DFT results

- Q³ α-cristobalite SiO$_2$(101) surface (4.9 SiOH nm⁻²), band of the O-H stretch of hydrogen-bonded OH bonded to Si (the higher in wavenumber of 2 such; one mode per cell) at the reacting site after the step Hf-O-H* + GaMe3 → Hf-O-GaMe2* + CH4 (earlier: HfCl4 binds at O-H and loses Cl as HCl, then H2O replaces the grafted group's Cl with OH, releasing HCl (three times)), 1.6 nm² surface cell: r²SCAN+rVV10 (remark: the product may have lower forms) average length of the stretching bonds 0.979 Å, Cartesian interatomic force constant along the bond 41.4 eV/Å², H···O hydrogen bond distance 1.87 Å